{"formula": "amorphous SiAsTe (atomic ratio Si:As:Te = 50:20:30)", "xc": "r2SCAN+rVV10", "remark": "a learned potential made the glass; this method failed its lab check; its conductivities tend to be low", "kAF (T = 300 K) [W/m-K]": 0.169, "thermal diffusivity κ/(ρc) at room temperature [mm²/s]": 0.129}
{"formula": "amorphous TiZrAlOx (Ti:Zr:Al = 56:35:9)", "xc": "r2SCAN+rVV10", "remark": "a learned potential made the glass; this method failed its lab check; its conductivities tend to be low", "kAF (T = 300 K) [W/m-K]": 1.12, "thermal diffusivity κ/(ρc) at room temperature [mm²/s]": 0.433}
{"formula": "amorphous SiBCN (atomic ratio Si:B:C:N = 11:30:35:24, density 2.765 g/cm³)", "xc": "r2SCAN+rVV10", "remark": "a learned potential made the glass; this method failed its lab check; its conductivities tend to be low", "kAF (T = 300 K) [W/m-K]": 1.60, "thermal diffusivity κ/(ρc) at room temperature [mm²/s]": 0.726}
{"formula": "amorphous ZrTaAlOx (Zr:Ta:Al = 57:27:16)", "xc": "r2SCAN+rVV10", "remark": "a learned potential made the glass; this method failed its lab check; its conductivities tend to be low", "kAF (T = 300 K) [W/m-K]": 0.926, "thermal diffusivity κ/(ρc) at room temperature [mm²/s]": 0.378}
{"formula": "amorphous C:H (16 at.% H, density 2.822 g/cm³)", "xc": "r2SCAN+rVV10", "remark": "a learned potential made the glass; the glass is under strong stress; this method failed its lab check; its conductivities tend to be low", "kAF (T = 300 K) [W/m-K]": 1.99, "thermal diffusivity κ/(ρc) at room temperature [mm²/s]": 1.02}
{"formula": "amorphous Si0.37C0.452N0.178:H (27 at.% H, density 2.168 g/cm³)", "xc": "r2SCAN+rVV10", "remark": "a learned potential made the glass; this method failed its lab check; its conductivities tend to be low", "kAF (T = 300 K) [W/m-K]": 0.823, "thermal diffusivity κ/(ρc) at room temperature [mm²/s]": 0.444}
{"formula": "amorphous Sb34Se37S29", "xc": "r2SCAN+rVV10", "remark": "a learned potential made the glass; this method failed its lab check; its conductivities tend to be low", "kAF (T = 300 K) [W/m-K]": 0.172, "thermal diffusivity κ/(ρc) at room temperature [mm²/s]": 0.126}
{"formula": "amorphous Zn75In17Sn8 oxide", "xc": "r2SCAN+rVV10", "remark": "a learned potential made the glass; this method failed its lab check; its conductivities tend to be low", "kAF (T = 300 K) [W/m-K]": 0.793, "thermal diffusivity κ/(ρc) at room temperature [mm²/s]": 0.295}
{"formula": "amorphous tantalum lanthanum oxide (La/(Ta+La) = 0.16)", "xc": "r2SCAN+rVV10", "remark": "a learned potential made the glass; this method failed its lab check; its conductivities tend to be low", "kAF (T = 300 K) [W/m-K]": 0.646, "thermal diffusivity κ/(ρc) at room temperature [mm²/s]": 0.297}
{"formula": "amorphous aluminum silicon oxide (Si/(Al+Si) = 0.07)", "xc": "r2SCAN+rVV10", "remark": "a learned potential made the glass; this method failed its lab check; its conductivities tend to be low", "kAF (T = 300 K) [W/m-K]": 1.54, "thermal diffusivity κ/(ρc) at room temperature [mm²/s]": 0.623}
{"formula": "amorphous Zn-In-O (cation ratio Zn:In = 59:41)", "xc": "r2SCAN+rVV10", "remark": "a learned potential made the glass; this method failed its lab check; its conductivities tend to be low", "kAF (T = 300 K) [W/m-K]": 0.770, "thermal diffusivity κ/(ρc) at room temperature [mm²/s]": 0.296}
{"formula": "amorphous C:H (48 at.% H, density 1.693 g/cm³)", "xc": "r2SCAN+rVV10", "remark": "a learned potential made the glass; this method failed its lab check; its conductivities tend to be low", "kAF (T = 300 K) [W/m-K]": 0.866, "thermal diffusivity κ/(ρc) at room temperature [mm²/s]": 0.476}